Simulation summary

ωB97M-V/C-PCM//B3LYP-D4 gives aqueous-phase scission of the silicon–oxygen bond in SiH₂(GeH₃)-OH (a molecular model for SiGe) by the F⁻ ion (plus 3 explicit H2O, etchant conc. 1 M, proceeding associatively) (remark: this method missed its lab check; rough, as its top isn't a saddle) an overall free-energy barrier ΔG‡ (25 °C, largest climb from the reactants or any earlier minimum) of 90.3 kJ mol⁻¹ and a log10(k_Eyring/s⁻¹) per bond at 25 °C with 1 mol/L etchant of -3.0. ωB97M-V/SMD//B3LYP-D4 predicts that the aqueous cleavage of the Mo-O bond of MoO2(OH)-OMoO2OH (a cluster model of MoO3) by HO2⁻ (keeping its O-O bond) (3 further explicit waters, etchant at 1 mol/L, a path on which the metal first binds the new group) (remark: this method missed its lab check; the metal has fewer neighbors than in many solids, so may react far more easily than its film; the metal may hold too few waters; ωB97M-V's barriers on metals are below measured ones; forms with a further bridge, which can be much lower, were left out) has an overall free-energy barrier ΔG‡ (25 °C, largest climb from the reactants or any earlier minimum) of 50.6 kJ mol⁻¹ and a log10(k_Eyring/s⁻¹) per bond at 25 °C with 1 mol/L etchant of 3.9.